W2O3(PO4)2 (Pnma), Sb on W's site, site 4c at 0.2 0.25 0.6 by HSE06 => (+/0) CTL above the VBM 1.33 eV, (+/0) CTL below the CBM 2.63 eV, (0/−) CTL above the VBM 2.85 eV, (0/−) CTL below the CBM 1.11 eV
cubic Zn4P6ON12 (I-43m), H_i by DD-RSH-CAM => (+/−) CTL above the VBM 3.92 eV, (+/−) CTL below the CBM 1.77 eV
orthorhombic PbB4O7 (Pmn21), Tl_Pb by DD-RSH-CAM => (+/0) CTL above the VBM 1.66 eV, (+/0) CTL below the CBM 5.21 eV, (0/−) CTL above the VBM 2.35 eV, (0/−) CTL below the CBM 4.52 eV
MgZn4O5 (P3m1), Cl on O's site, site 1b at 1/3 2/3 0.82 by r²SCAN with HSE06 band edges => (+/0) CTL above the VBM 2.67 eV, (+/0) CTL below the CBM 0.05 eV
orthorhombic Cu2CdSiSe4 (Pmn21), V_Cd by r²SCAN with HSE06 band edges (remark: further charges may be stable) => (−/2−) CTL above the VBM 0.30 eV, (−/2−) CTL below the CBM 1.27 eV
rhombohedral YIrF6 (R-3), H_i by r²SCAN with HSE06 band edges => (+/−) CTL above the VBM 1.55 eV, (+/−) CTL below the CBM 2.94 eV
orthorhombic BaCaMgAsP (Cmc21), Li_Ca by r²SCAN+rVV10 with HSE06 band edges => (0/−) CTL above the VBM 0.02 eV, (0/−) CTL below the CBM 1.29 eV
MgTe (F-43m), Zn on Mg's site by r²SCAN+rVV10 with HSE06 band edges => (+/0) CTL above the VBM 0.06 eV, (+/0) CTL below the CBM 3.27 eV
β-Si3N4, nearest-neighbor V_Si–C_Si pair by HSE06 (remark: C_Si–v_Si(-4) may not be converged; some electrons of C_Si–v_Si(-6) may be the host's own; C_Si–v_Si(-6) may not be converged; C_Si–v_Si can rearrange into a lower defect) => (4−/6−) CTL above the VBM 5.33 eV, (4−/6−) CTL below the CBM 0.45 eV
beta-MgMoO4, Mg_i by r²SCAN with HSE06 band edges => (2+/+) CTL above the VBM 3.25 eV, (2+/+) CTL below the CBM 1.94 eV
double perovskite Ca3TeO6, Sb_Te by r²SCAN with HSE06 band edges (remark: further charges may be stable) => (0/−) CTL above the VBM 1.39 eV, (0/−) CTL below the CBM 4.07 eV
monoclinic Ca4GeN4 (P21/c), V_Ge by r²SCAN with HSE06 band edges => (−/2−) CTL above the VBM 2.27 eV, (−/2−) CTL below the CBM 0.18 eV